Computed values

Within r²SCAN, an O atom (bonded to 3 Ga; 2.88 Å from the defect) at an O vacancy (charge 0; the missing O was bonded to 2 Ga and 1 Zn; nearest metals Zn at 1.6 Å, Ga at 1.6 Å, Ga at 1.6 Å, Ga at 3.1 Å and Ga at 3.3 Å) in amorphous InGaZnO_x (In/Ga/Zn molar ratio 1/2/1) (remark: not checked against measurements; a learned potential made the glass; with the core hole its sign may differ) is found to have an initial-state oxygen 1s core-electron binding energy minus its mean value in the film without defects of 0.69 eV and an O 1s binding energy shift in the initial-state approximation, relative to the same atom without the defect of -0.13 eV. Within r²SCAN, a Zn atom (bonded to 4 O; 2.32 Å from the defect) at interstitial H (charge -1; as a hydroxyl; nearest metals Zn at 2.3 Å, Ga at 2.5 Å, Zn at 2.6 Å, In at 2.8 Å and Zn at 2.9 Å) in amorphous In-Ga-Zn oxide (In:Ga:Zn = 4:2:3) (remark: such values missed their lab check; a learned potential made the glass; it may ionize in a larger cell; metals trap two of the electrons, and in HSE06 such forms are almost never as stable as charge +1; includes a lasting rearrangement of the glass; the sign means little, as η is near 1) is found to have a ⁶⁷Zn C_Q of 22.1 MHz and a quadrupolar asymmetry parameter ηQ of 0.91. the gas-phase reaction TiCp(OtBu)3 → TiCp(OH)(OtBu)2 + Me2C=CH2 was studied in transition-state theory on PBE0-D3(BJ) (remark: not checked against measurements), where its log10 of the HPL rate constant k∞ in s⁻¹ at 200 °C equals -11.5, its log10 of the HPL rate constant k∞ in s⁻¹ at 300 °C equals -7.0 and its log10 of the HPL rate constant k∞ in s⁻¹ at 400 °C equals -3.9. Within HSE06, Va(O)-Va(Si) in sinoite (disilicon dinitride oxide) (charge -3, spin 1/2, about C1 symmetry, nucleus: Si with 3 N at 1.74 to 1.76 Å, with the most spin) is found to have a net unpaired spin inside the atomic Voronoi polyhedron of 0.682 electrons, a s-orbital spin population in the atom's PAW sphere of 0.121 electrons, an atomic p spin population ρp (PAW sphere) of 0.176 electrons and an integrated d spin density inside the atomic PAW sphere of 0.010 electrons.